Simulation summary

near-interfacial V_O in an amorphous ZrO₂/Al₂O₃ bilayer, both layers amorphous, 0.9 Å from interface 1 in a-Al₂O₃, coordinated by 2 Al and 1 Zr; TASK (remark: one site in one model; includes a wider rearrangement of the stack; not converged with the cell's size; a lower structure may be missing; the same calculation in HSE06 missed its lab check); ε(+2/0) − E_VBM, a-ZrO₂: 3.56 eV